DFT results

crystal, space group, system, functional, result
HfSTe, -, "sheet, +2% biaxial strain in its plane", PBE, ionization energy 4.8 eV
SnGeO4, Pmn21, -2% biaxial strain in the (010) plane, PBE, atomic volume 11 Å^3/atom